[GGA-PBEsol] beta1-Cu3Al (Fm-3m): ΔE_f = -0.2 eV per atom; vs measured: Cu3Al (phase not stated): formation enthalpy -0.182 eV/atom (298 K)